Calculated properties

compound	case	functional	remark	net Pt growth per cycle (200 °C) [atoms/nm²]	net Si growth per cycle (200 °C) [atoms/nm²]
thermal ALD of PtSi on Si-terminated PtSi(011) (axes b < a < c) from Pt(CH3)2(cod), then SiCl4, then H2	doses: 10 Pa for 2 s then 100 Pa for 10 s then 100 Pa for 10 s, with 5 s purges, cod: 1,5-cyclooctadiene	a mean-field microkinetic model on r2SCAN+rVV10//rev-vdW-DF2 (worse than guessing on published processes)	this model missed its lab check; growth from the precursor alone may be false; the model has no sink for the precursor's carbon, so any that stays limits growth; some by-products' volatility is assumed; no growth of PtSi, with solid C favoured; that may be false, as this functional puts deposition too far uphill; not yet steady	0.0088	0.00